Computed values

Calculations on Br atom elimination from SiHClBr2 upon gas-phase electron capture to leave the SiHClBr⁻ anion with r2SCAN-D4//ωB97X-D3(BJ) (remark: not checked against measurements) yield a thermochemical threshold energy at 0 K of 1.59 eV.

Calculations on the reaction Ga(CH3)3(g) → Ga(CH3)2* + CH3* (dissociative adsorption) at neighbouring atoms of two dimers in one row (bare Ge and bare Ge) on otherwise H-passivated Si(001)-2×1 surface (surface supercell of 2.36 nm²) with r2SCAN+rVV10 (remark: not checked against measurements) yield a reaction energy (from the separated reactants to the product) of -2.47 eV.

With rev-vdW-DF2//r2SCAN+rVV10, we obtain for the etch step (*O)2SiF2 + HF(g) + H2O(g) → (*O)SiF3 + *OH + H2O(g) (HF breaking the Si-O back bond, with H2O as the proton's relay) on α-quartz SiO2(0001) with 9.7 geminal silanols per nm² (1.44 nm² cell) (remark: r2SCAN+rVV10 missed its lab check on barriers; a higher saddle may lie on the way; a lower path may exist; the saddle covers only a later part of the step) an activation barrier (from the adsorbed state) of 1.29 eV and a transition-state energy (relative to the separated reactants) of -0.01 eV.

Calculations on AlLaSi2 (space group P-3m1) (r2SCAN-optimized geometry) with r2SCAN+SOC + Boltzmann transport with a constant mean free path (remark: the same calculation in r2SCAN missed its lab check; so anisotropic that a polycrystal's value can lie far from the mean) yield an ordinary weak-field Hall coefficient at 295 K (negative if electron-like) (field along a) of -11.0 ×10⁻¹⁰ m³/C, an ordinary weak-field Hall coefficient at 295 K (negative if electron-like) (field along c) of -11.7 ×10⁻¹⁰ m³/C and an ordinary weak-field Hall coefficient at 295 K (negative if electron-like) (averaged over directions) of -11.2 ×10⁻¹⁰ m³/C.